DFT results

| Crystal | Symmetry | Case | Method | Remark | Result |
|---|---|---|---|---|---|
| Si3C2Ge | Cmc21 | - | TPSS | doubtful | density of states within about 0.4 eV of the Fermi level 0.203 states/eV per atom |
| Sb4NBr | P3m1, No. 156 | lattice fixed to that of Sb4NI | PBE | - | density of states within about 0.4 eV of the Fermi level 0.398 states/eV per atom |
| TaMo3S5Se3 | Pm, No. 6 | uniaxial strain ε = +1.5% along [001] | PBE+D3(BJ) | - | density of states within about 0.4 eV of the Fermi level 0.235 states/eV per atom; energy relative to the unstrained cell 0.554 meV/atom; uniaxial stress, positive in tension 0.877 GPa |
| Ru3IrO8 | C2/m, No. 12 | +1.5% (001) biaxial strain, out-of-plane dimension fixed | revTPSS | - | density of states within about 0.4 eV of the Fermi level 0.522 states/eV per atom |
| TaRuSi | Ima2 | +2% biaxial strain in the (001) plane | LAK | - | density of states within about 0.4 eV of the Fermi level 0.633 states/eV per atom |
| Ta6C5 | C2/m, No. 12 | - | PBEsol | - | density of states within about 0.4 eV of the Fermi level 0.316 states/eV per atom |
| TiRuIr2O8 | Cmm2, No. 35 | uniaxial strain ε = +1.6% along [010] | PW91 | - | density of states within about 0.4 eV of the Fermi level 0.502 states/eV per atom |
| MnCoNi2 | Pmmm, No. 47 | ε = -4.5% along [001], all other strain components zero | WC | - | density of states within about 0.4 eV of the Fermi level 1.304 states/eV per atom; largest spin moment on one atom 2.740 μB |
| V2Sn2S7Se | Cm, No. 8 | NM calculation | rSCAN | - | density of states within about 0.4 eV of the Fermi level 0.501 states/eV per atom |
| Fe3NiB2 | Cmcm, No. 63 | under biaxial strain of +2% in the (001) plane | WC | - | density of states within about 0.4 eV of the Fermi level 0.780 states/eV per atom; spin polarisation near the Fermi level -13.96 %; largest spin moment on one atom 2.091 μB |
| Ti2CoNi3Si6 | Amm2 | +3% uniaxial strain along [001] | PBE | - | density of states within about 0.4 eV of the Fermi level 0.317 states/eV per atom |
| La4As3 | I-43d, No. 220 | lattice fixed to that of La4Sb3 | PBEsol | doubtful | density of states within about 0.4 eV of the Fermi level 0.975 states/eV per atom |
| Ta2NbCo9 | P4/mmm | at 15 GPa | r2SCAN | - | density of states within about 0.4 eV of the Fermi level 0.896 states/eV per atom |
| Nb3ReS4Se4 | P3m1, No. 156 | +2% (0001) biaxial strain, out-of-plane dimension fixed | rev-vdW-DF2 | - | density of states within about 0.4 eV of the Fermi level 0.663 states/eV per atom |
| TiMo2ReS8 | P3m1 | +3% biaxial strain in the (0001) plane, other dimensions held | WC | doubtful | density of states within about 0.4 eV of the Fermi level 0.289 states/eV per atom |
| Os3NiSb3As5 | Pm, No. 6 | under biaxial strain of -1% in the (001) plane | rev-vdW-DF2 | doubtful | density of states within about 0.4 eV of the Fermi level 0.269 states/eV per atom |
| PtSTe | Cm, No. 8 | uniaxial strain ε = +3% along [010] | WC | - | density of states within about 0.4 eV of the Fermi level 0.293 states/eV per atom |
| Nb2WO6 | P4_2/mnm, No. 136 | - | r2SCAN | - | density of states within about 0.4 eV of the Fermi level 0.455 states/eV per atom |
| HfFe6Ga6 | Immm, No. 71 | under biaxial strain of +3% in the (001) plane | LAK | - | density of states within about 0.4 eV of the Fermi level 0.378 states/eV per atom; spin polarisation near the Fermi level 2.56 %; largest spin moment on one atom 2.594 μB |
| TlTi5S8 | C2/m, No. 12 | under biaxial strain of -1.2% in the (001) plane | optB88-vdW | - | density of states within about 0.4 eV of the Fermi level 0.615 states/eV per atom |
| V2CrTa3C6 | C2/m, No. 12 | - | PBE | - | density of states within about 0.4 eV of the Fermi level 0.451 states/eV per atom; spin polarisation near the Fermi level 11.49 %; largest spin moment on one atom 1.546 μB |
| orthorhombic copper(II) selenide | - | uniaxial strain ε = +0.75% along [001] | PBE+D3(BJ) | - | density of states within about 0.4 eV of the Fermi level 0.350 states/eV per atom |
| TaVSn2S6TeSe | P3m1 | +2.4% biaxial strain in the (0001) plane | vdW-DF-cx | - | density of states within about 0.4 eV of the Fermi level 0.431 states/eV per atom; spin polarisation near the Fermi level 38.77 %; largest spin moment on one atom 1.403 μB |
| Ru5Pt | Pmmn, No. 59 | under biaxial strain of +1.5% in the (001) plane | r2SCAN | - | density of states within about 0.4 eV of the Fermi level 0.959 states/eV per atom; energy relative to the unstrained cell 11.77 meV/atom; mean in-plane stress, positive in tension 9.122 GPa |
| TiTaNbCo9 | P4mm | +1% biaxial strain in the (001) plane | PW91 | - | density of states within about 0.4 eV of the Fermi level 1.227 states/eV per atom; energy relative to the unstrained cell 2.517 meV/atom; mean in-plane stress, positive in tension 3.326 GPa |
| Au2CuGe3 | P-3m1, No. 164 | - | PBEsol | - | density of states within about 0.4 eV of the Fermi level 0.366 states/eV per atom |
| Ti3B2Si | P6_3/mmc, No. 194 | - | PBEsol | - | density of states within about 0.4 eV of the Fermi level 0.562 states/eV per atom |
| Ni4SiGe3 | Pmn2_1, No. 31 | - | PBEsol | - | density of states within about 0.4 eV of the Fermi level 0.299 states/eV per atom |
| MgBi2O5 | Cmcm, No. 63 | - | PBE | - | density of states within about 0.4 eV of the Fermi level 0.307 states/eV per atom |
| ZrCo6Ge6 | P6/mmm, No. 191 | under biaxial strain of -1.5% in the (0001) plane | PBE | - | density of states within about 0.4 eV of the Fermi level 0.756 states/eV per atom; energy relative to the unstrained cell 6.523 meV/atom; mean in-plane stress, positive in tension -5.252 GPa |
| VNbO4 | P2_1/c, No. 14 | - | PBE | - | density of states within about 0.4 eV of the Fermi level 0.411 states/eV per atom; spin polarisation near the Fermi level 77.48 %; largest spin moment on one atom 1.623 μB |
| Sb4TeSe | P-3m1 | - | PBEsol | doubtful | density of states within about 0.4 eV of the Fermi level 0.444 states/eV per atom |